First-principles data

When a (11-20)-oriented ordered In0.5Ga0.5P0.75As0.25 surface in P3m1 (8.0 Å thick film) is calculated with PBEsol, the electron affinity is 3.8 eV. We ran HISS on a sheet of GeAsSe in C2/m (5 layers) and found that its electron affinity is 4.0 eV. We ran HISS on the (100) surface of PdF4 in Fdd2 (6.9 Å film) and found that its electron affinity is 8.8 eV. We ran LDA on a (010)-oriented Ga2BP3 surface in Cm (16.3 Å thick film) and found that its electron affinity is 5.1 eV. When the (010) surface of Zn3SSe2 in Cc (5.9 Å film) is calculated with HISS, the electron affinity is 3.2 eV. We ran sX-LDA on the (100) surface of Ga5As4Sb in I-4 (9.1 Å film) and found that its electron affinity is 3.8 eV. We ran r2SCAN+rVV10 on a S atom occupying an O lattice site in a sheet of nickel dioxide (NiO2) (substituted fraction x = 1/24) (remark: doubtful) and found that its electron affinity is 6.6 eV. When a (001)-oriented W2RuSe4 surface in P-1 (13.4 Å thick film) is calculated with HSE06, the electron affinity is 4.4 eV. We ran EV93 on a (100)-oriented PtSiS surface in Pca2_1 (5.8 Å thick film) and found that its electron affinity is 3.8 eV. We ran r2SCAN on a (100)-oriented ordered CdS0.4Se0.6 surface in I-4m2 (4.2 Å thick film) and found that its electron affinity is 3.7 eV. When a two-dimensional structure of diindium pentatelluride(II) in C2/c (layer count 2) is calculated with vdW-DF-cx, the electron affinity is 4.3 eV. We ran r2SCAN+rVV10 on a two-dimensional structure of ScBiSb2Se6 in Cm (1-layer-thick film) (remark: doubtful) and found that its electron affinity is 4.4 eV. We ran HISS on a (010)-oriented AgCdInS3 surface in Cm (6.1 Å thick film) and found that its electron affinity is 4.0 eV. We ran TASK on a (111)-oriented fluorite ceria surface (12.5 Å thick film) and found that its electron affinity is 3.9 eV. Experiment gives CeO2 (Fm-3m) an electron affinity of 4 eV (from conduction band minimum versus vacuum). When the (11-20) surface of CaHgBr2 in R-3m (10.4 Å film) is calculated with r2SCAN+SOC, the electron affinity is 2.4 eV. We ran r2SCAN on a (010)-oriented LaO2 surface in C2/m (4.1 Å thick film) and found that its electron affinity is 0.9 eV.